Calculated properties

ordered Cd₀.₅Zn₀.₅O (P4̄m2, tetragonal) by PBEsol => bulk modulus B0 123 GPa